We ran DFT-LDA on CuAl2-type dichromium boride (remark: doubtful: it includes the strain energy of another functional's geometry) and found that its ΔE_f is -0.40 eV/atom. We ran TM on Mn4Ir3PtSn4 in P-43m (remark: not the ground state) and found that its ΔE_f is -0.13 eV/atom. We ran r2SCAN+D3(BJ) on a 2D slab of NbMoS₃Se in Cm (1 ML) (remark: doubtful: it includes the strain energy of another functional's geometry) and found that its ΔE_f is -0.99 eV/atom. We ran r²SCAN on OsBiSe in P21/c and found that its ΔE_f is -0.03 eV/atom. When Ti₂Ni₁₂AlGa in I4/mmm is calculated with HSE, the ΔE_f is -0.39 eV/atom. We ran MS0 on Ca₃Mg₄La in P4/mmm (remark: doubtful: it includes the strain energy of another functional's geometry) and found that its ΔE_f is -0.07 eV/atom. When MgZnGe₄O₁₀ in C2 is calculated with MACE-MPA-0 (machine-learned potential), the ΔE_f is -1.90 eV/atom. When CaY₂Cu₆ in P6/mmm is calculated with PET-MAD-S 1.6 (machine-learned potential), the ΔE_f is -0.18 eV/atom. We ran HSE on In₄AlAs₃Sb₂ in R3m (remark: doubtful: it includes the strain energy of another functional's geometry) and found that its ΔE_f is -0.29 eV/atom. When Cd₄ZnSe₅ in R3m is calculated with r2SCAN+D3(BJ) (remark: doubtful: it includes the strain energy of another functional's geometry), the ΔE_f is -0.73 eV/atom. We ran OFR2 on CoCuAgAl₂ in Cmcm (remark: doubtful: it includes the strain energy of another functional's geometry) and found that its ΔE_f is 0.15 eV/atom. We ran r²SCAN on Zr₃Ti₃Ge₂P in P-62m and found that its ΔE_f is -1.02 eV/atom. We ran r2SCAN+D3(BJ) on Ca₃RhIn₃Ge₂ in P-62m and found that its ΔE_f is -0.69 eV/atom. We ran GAM on MAX-phase V₂GaC (remark: doubtful: it includes the strain energy of another functional's geometry) and found that its ΔE_f is -0.35 eV/atom. When Y₂Sb in I4/mmm is calculated with SevenNet-0 (machine-learned potential), the ΔE_f is -0.85 eV/atom. When Sr₃Al₂MoO₉ in P-3m1 is calculated with r²SCAN, the ΔE_f is -3.07 eV/atom. We ran GGA-PBEsol on CrCu₈ in I4/mmm and found that its ΔE_f is 0.12 eV/atom. We ran SevenNet-l3i5+D3(BJ) (machine-learned potential) on Ba2HgAsBi in Cmc21 and found that its ΔE_f is -0.84 eV/atom. We ran r²SCAN on Sc₃Pt₂In in P4/mmm and found that its ΔE_f is -1.07 eV/atom. We ran MACE-MPA-0 (machine-learned potential) on Al₃N₂As in Cmc2₁ and found that its ΔE_f is -0.96 eV/atom. When Zr3SiN in Cmcm is calculated with DFT-LDA (remark: doubtful: it includes the strain energy of another functional's geometry), the ΔE_f is -1.42 eV/atom. We ran PET-OMat-S (machine-learned potential) on AuAg6Zn2 in C2/m and found that its ΔE_f is -0.07 eV/atom. We ran HSE on NbCuTe₂ in P2₁/m (remark: doubtful: it includes the strain energy of another functional's geometry) and found that its ΔE_f is -0.47 eV/atom. When Cs₂PuO₂Br₄ in C2/m is calculated with r²SCAN (remark: doubtful: it includes the strain energy of another functional's geometry), the ΔE_f is -2.20 eV/atom. We ran SevenNet-0 (machine-learned potential) on Al2S3 in I41md and found that its ΔE_f is -1.05 eV/atom. As measured, Al2S3 (P61) has a formation enthalpy of -172.9 kcal/mol, or -1.5 eV/atom (298 K, combustion microbomb calorimetry). We ran r²SCAN on RhPdZnGa in P4mm and found that its ΔE_f is -0.64 eV/atom. When Zr6CO2 in P-31m is calculated with r2SCAN+rVV10 (remark: doubtful: it includes the strain energy of another functional's geometry), the ΔE_f is -1.58 eV/atom. When Y₃Au₂Ge₄ in C2/m is calculated with r²SCAN, the ΔE_f is -0.84 eV/atom. We ran revTPSS on CoNi₂Sn₄ in R-3m (remark: doubtful: it includes the strain energy of another functional's geometry) and found that its ΔE_f is -0.22 eV/atom. We ran GGA-PBEsol on RbKNaCuF₆ in F-43m and found that its ΔE_f is -2.29 eV/atom. We ran SCAN on Cs₂In₂As₂O in C2/m (remark: doubtful: it includes the strain energy of another functional's geometry) and found that its ΔE_f is -0.91 eV/atom. When Fr₂WBr₆ in Fm-3m is calculated with BEEF-vdW, the ΔE_f is -1.22 eV/atom.